| crystal | space group | method | calculated minimum direct band gap with spin-orbit coupling [eV] |
|---|---|---|---|
| CsKSnS$_{3}$ | C2/m | r2SCAN+rVV10 | 2.80 |